bond-switch-generated a-SiO₂ of normal density, reaction Si-O + NH3 → Si-NH2 + H-O of one molecule with one Si-O bond, one typical bond, r = 1.61 Å, θ(Si–O–Si) = 146°, nearest neighbors of attacked Si: 4 O, of leaving O: 2 Si by rev-vdW-DF2 on r2SCAN+rVV10 geometries (remark: barely checked against measurements; the glass is a bond-switching model; other bonds change too; probably about 0.2 eV too low, to judge by coupled cluster on molecules; includes the molecule's move from another atom, where it may react more easily) -> reaction barrier measured from the molecule's most stable state beside the bond 1.83 eV
amorphous TiO2 with 4.1 OH per nm², reaction C4H10O3P* + H2O → BuPO3H2 + OH* at a full inhibitor layer of butylphosphonic acid (bound by BuPO3H2 + OH* → PC4H10O3* + H2O; 3.4 per nm²), 1.46 nm² cell by optB88-vdW//r2SCAN+rVV10 (remark: r2SCAN+rVV10 missed its lab check on layers' densities and losses; an unconfirmed saddle; one patch of a glass that a learned potential made; the products lie above the transition state; the saddle covers only an earlier part of the step; the saddle covers only part of the step; the top comes before the co-reactant splits) -> energy barrier with respect to the adsorbed state 0.77 eV, ΔETS (vs. separated reactants) 0.07 eV
otherwise H-covered Si(001)-2×1 with unrebonded SB steps, reaction Si3H8(g) → Si2H5* + SiH3* (dissociative adsorption) at two neighbouring atoms of a step's edge (bare Si and bare Si), 4.73 nm² cell by rev-vdW-DF2//r2SCAN+rVV10 (remark: r2SCAN+rVV10 missed its lab check on barriers; a spin crossing wasn't calculated) -> activation energy with respect to the adsorbed reactant 0.41 eV, relative energy of the transition state (zero = separated reactants) -0.08 eV, reverse barrier 2.41 eV, effective energy barrier (largest climb from any state to any later state on the path) 0.41 eV
clean Si(001)-2×1, reaction Ge2H6(g) → Ge2H5* + H* (dissociative adsorption; Ge2H5 goes to the Ge atom and H to the Si atom) at the two atoms of one dimer (bare Si and bare Ge), 2.36 nm² cell by HSE06-D3(BJ)//r2SCAN+rVV10 (remark: r2SCAN+rVV10 missed its lab check on barriers; a barrierless path may exist) -> activation energy with respect to the adsorbed reactant 0.47 eV, relative energy of the transition state (zero = separated reactants) -0.50 eV, reverse barrier 2.12 eV, effective energy barrier (largest climb from any state to any later state on the path) 0.47 eV
amorphous Si3N4 with 4.3 NH2 and 4.3 NH per nm², carrying the product of N-H* + Ru(EtCp)2 → N-Ru(EtCp)* + EtCpH, reaction Ru(EtCp)* + H2 → RuH* + EtCpH, slab cell with a surface area of 1.16 nm² by HSE06-D3(BJ)//r2SCAN+rVV10 (remark: not checked against measurements; its edge-sharing tetrahedra may be unusually reactive; one patch of a glass that a learned potential made; the precursor's own reaction is doubtful; the slab has a lower form) -> energy barrier with respect to the adsorbed state 0.90 eV, ΔETS (vs. separated reactants) 0.76 eV, reaction energy from the separated reactants to the separated products 3.09 eV, overall reaction energy, separated reactants to separated products (annealed surface) 2.44 eV
clean InP(001)-(2×4) in the mixed-dimer model, reaction Ga(C2H5)3(g) → Ga(C2H5)2* + C2H5* (dissociative adsorption; Ga(C2H5)2 goes to the P atom and C2H5 to the In atom) at the two atoms of one dimer (bare In and bare P), lateral cell area of 2.77 nm² by HSE06-D3(BJ)//r2SCAN+rVV10 (remark: r2SCAN+rVV10 missed its lab check on barriers; a lower path may exist) -> activation energy with respect to the adsorbed reactant 0.50 eV, relative energy of the transition state (zero = separated reactants) -0.78 eV, reverse barrier 0.81 eV
Ge(001) surface with a 2×1 surface unit cell and H termination, reaction Sn (second layer) + Ge (top layer) → Sn (top layer) + Ge (second layer) (direct exchange between the top two layers; the two bonded atoms swap places directly, with no adatom or vacancy to help), lateral cell area of 2.56 nm² by rev-vdW-DF2//r2SCAN+rVV10 (remark: not checked against measurements) -> activation energy barrier (Ea) 2.13 eV, reverse barrier 2.13 eV, effective energy barrier (largest climb from any state to any later state on the path) 2.13 eV
bare GaP(110), reaction Ga(CH3)3(g) → Ga(CH3)2* + CH3* (dissociative adsorption; Ga(CH3)2 goes to the P atom and CH3 to the Ga atom) at two bonded surface atoms (bare Ga and bare P), lateral cell size 1.25 nm² by r2SCAN+rVV10 (remark: this method missed its lab check on barriers; no saddle was found; the barrier from the intact adsorbed state is unknown) -> activation barrier (from the start of the path) 0.00 eV
bare TiN(100), reaction BuSH → SBu* + H* (by S-H scission, on the surface's metal atoms; BuSH = butanethiol), 1.16 nm² cell by rev-vdW-DF2//r2SCAN+rVV10 (remark: r2SCAN+rVV10 missed its lab check on barriers; a structure isn't fully relaxed) -> energy barrier with respect to the adsorbed state 0.72 eV, ΔETS (vs. separated reactants) -0.21 eV
bare W(110), reaction HfCl4 → HfCl3* + Cl* (dissociative adsorption), 1.13 nm² cell by RPBE//r2SCAN+rVV10 (remark: r2SCAN+rVV10 missed its lab check on barriers; a lower path may exist) -> activation energy with respect to the adsorbed reactant 0.38 eV, relative energy of the transition state (zero = separated reactants) -0.75 eV, reverse barrier -0.09 eV, effective energy barrier (largest climb from any state to any later state on the path) 0.46 eV
amorphous Al₂O₃ surface bearing 7.2 OH groups per nm², reaction [C5H7O2]* + Mo(NtBu)2(NMe2)2 → NMe2* + [C5H7O2]Mo(NtBu)2(NMe2)* (Mo(NtBu)2(NMe2)2 = bis(tert-butylimido)bis(dimethylamido)molybdenum) at a full inhibitor layer of acetylacetone (enol) (bound by Hacac + OH* → C5H7O2* + H2O; 3.6 per nm²), less one molecule per cell,, slab cell with a surface area of 1.11 nm² by r2SCAN+rVV10 (remark: not checked against measurements; a lower path may exist; crowded by its periodic images; one patch of a glass that a learned potential made; the slab has a lower form) -> energy barrier with respect to the adsorbed state 2.73 eV
RuAl(110), terrace coverage 6.0 Cl/nm², etch step *AlCl + *Cl → AlCl2(g) (the Al is an adatom, and takes Cl from the terrace), A = 1.00 nm² per surface cell by RPBE//r2SCAN+rVV10 (remark: not checked against measurements; its electronic state is in doubt; r2SCAN+rVV10's magnetism here may be an artefact) -> forward activation energy 0.13 eV, reverse activation energy from the adsorbed products 0.15 eV
bare C54-phase TiSi₂(001), reaction C4H10O3P* → C4H9* + HO3P* at a full inhibitor layer of butylphosphonic acid (bound by BuPO3H2 → PC4H10O3* + H*; 3.8 per nm²), slab cell with a surface area of 1.57 nm² by optB88-vdW//r2SCAN+rVV10 (remark: r2SCAN+rVV10 missed its lab check on layers' densities and losses; the slab has a lower form) -> kinetic barrier 2.78 eV
clean Ge₀.₈₇₅Sn₀.₁₂₅(001)-(2×1) strained to Ge (−1.9%), reaction AsH3(g) → AsH2* + H* (dissociative adsorption) at the two atoms of one dimer (bare Ge and bare Ge), lateral cell area of 2.56 nm² by r2SCAN+rVV10 (remark: this method missed its lab check on barriers; one random arrangement of the alloy) -> activation energy with respect to the adsorbed reactant 0.71 eV, relative energy of the transition state (zero = separated reactants) -0.08 eV, reverse barrier 1.64 eV
Cu(100), with half a layer of Cl in fourfold hollows (c(2×2)), reaction SiMe3(NMe2) → C5H14NSi* + H* (by C-H scission, on the surface's metal atoms; SiMe3(NMe2) = (dimethylamino)trimethylsilane), slab cell with a surface area of 1.01 nm² by optB88-vdW//r2SCAN+rVV10 (remark: r2SCAN+rVV10 missed its lab check on barriers) -> energy barrier with respect to the adsorbed state 1.53 eV, ΔETS (vs. separated reactants) 0.77 eV
model native oxide of Mo: a-MoO₃, 4.1 OH nm⁻², reaction O-H* + Hf(MeCp)2Me(OMe) → O-Hf(MeCp)2Me* + MeOH (Hf(MeCp)2Me(OMe) = methoxo(methyl)bis(methylcyclopentadienyl)hafnium), slab cell with a surface area of 1.46 nm² by optB88-vdW//r2SCAN+rVV10 (remark: r2SCAN+rVV10 missed its lab check on barriers; a lower, reacted state exists; an electron probably moves on adsorption; from a constrained structure, not a true saddle; one patch of a glass that a learned potential made) -> energy barrier with respect to the adsorbed state 0.20 eV